Computed values

## SiPSe [#52]
HSE06+D3 results
calculated band gap E$_g$: 2.43 eV

## Ca$_{33}$Mn$_4$GeO$_{38}$ [#146], neutral vacancy on the Mn sublattice (V$_{\mathrm{Mn}}$)
r²SCAN+U results
change in total supercell magnetisation on introducing a vacancy: 5 μB

## Mg$_2$Ti$_3$O$_8$ [#186]
DFT (r2SCAN) results
ΔE$_f$: -3.21 eV atom⁻¹

## BiAs$_3$O$_6$ [#7]
hybrid DFT (HSE06) results
calculated direct band gap: 4.76 eV
calculated band gap with SOC: 4.18 eV
ρ$_{calc}$: 5.03 g cm⁻³
signed distance to the hull of all other phases (positive above): 10 meV/atom

## La2O3 [C2/m]
DFT (r2SCAN) results
G-modulus: 33 GPa
E: 87 GPa

## Li$_4$Cu$_2$SbAsS$_8$(100) slab [#8]
DFT (r2SCAN) results
remark: may be polar
γ$_{surf}$: 0.23 J m⁻²

## Y5AgCdBi [Fmmm]
DFT (r2SCAN) results
ρ$_{calc}$: 6.45 g cm⁻³
signed distance to the hull of all other phases (positive above): 13 meV/atom
cohesive energy per atom: 3.81 eV atom⁻¹
density of states at the Fermi level: 0.51 per eV per atom

## MoO3 [I-42d]
hybrid DFT (HSE06) results
calculated band gap E$_g$: 3.40 eV
measured: MoO3 (α, Pnma): band gap = 3.1 eV

## Cu$_2$NiSi(210) slab [#64], nonmagnetic calculation
DFT (r2SCAN) results
workfunction: 4.91 eV

## BaSr$_4$Si$_2$Se$_4$ [#11]
hybrid DFT (HSE06) results
calculated band gap E$_g$: 1.57 eV

## anticotunnite Na$_2$S(100) slab
DFT (r2SCAN) results
ionization potential (IP): 3.42 eV

## MgZnGaS$_3$Cl(100) slab [#14]
DFT (r2SCAN) results
ionization potential (IP): 7.13 eV